Computed values

Gd₂Ru₃Pt (R3̄m)
functional: r²SCAN
remark: doubtful
aggregate shear-wave velocity VS: 1.920 km s⁻¹
θD from the mean sound velocity: 245.3 K

InB₃P₂As₂ (Cm)
functional: r²SCAN
aggregate shear-wave velocity VS: 4.266 km s⁻¹
θD from the mean sound velocity: 559.3 K

Mg₂AlGa₃O₈ (R3̄m)
functional: MACE-MPA-0+D3(BJ) (machine-learned potential)
aggregate shear-wave velocity VS: 4.046 km s⁻¹
θD from the mean sound velocity: 619.2 K

ScGa₂AlN₄ (Pmm2)
functional: GGA-PBEsol
aggregate shear-wave velocity VS: 3.985 km s⁻¹
θD from the mean sound velocity: 583.0 K